First-principles data

Within DFT-r2SCAN, a Si dangling bond (backed by two Si and one Ge, a centre of the Pb family) near the interface of SiO2 on Si0.5Ge0.5(001) strained to Si (0.9 Å into the Si0.5Ge0.5 from interface 1, total charge 0, reaction: Si• + NH3 → Si-NH2 + H) (remark: one path at one site in one model; the bonds that change differ from those named; the released atom ends up bonded, not free; may include a change elsewhere in the stack; the products have a lower arrangement; not checked against measurements) is found to have a final-state energy relative to the isolated neutral dangling bond and gas-phase NH3 of 0.01 eV.